First-principles data

- GeZr2TiO8 (space group Cmm2), on the lattice of HfZr2TiO8: evGW0@r2SCAN calculated smallest direct gap 3.969 eV
- zincite (zinc monoxide), +0.8% (11-20) biaxial strain: HSE06 calculated smallest direct gap 2.292 eV [experimental value: unstrained ZnO (P63mc): band gap 3.2 eV (bulk)]
- orthorhombic Ga5PAs2Sb2 (space group Imm2, No. 44): HSE06 calculated smallest direct gap 0.966 eV
- rhombohedral HfSnPtSe6 (space group R3, No. 146), -1.2% (0001) biaxial strain: HSE06+D3(BJ) calculated smallest direct gap 1.908 eV, energy relative to the unstrained cell 2.628 meV/atom, mean in-plane stress, positive in tension -1.535 GPa